{"compound": "BaTaO3", "space_group": "Pm-3m", "method": "DFT-PBE", "νH": 0.270, "longitudinal sound speed in the polycrystalline material [km/s]": 5.928, "polycrystalline shear wave velocity [km/s]": 3.329, "Debye temperature from elastic constants [K]": 458.4}